Computed values

- Ga₃Al₂As₃PSb (C2, no. 5): B1WC (remark: doubtful: it includes the strain energy of another functional's geometry) E_mix (ref. Ga₃Al₂P₄Sb and Ga₃Al₂As₄Sb, both Imm2) 3.226 meV/atom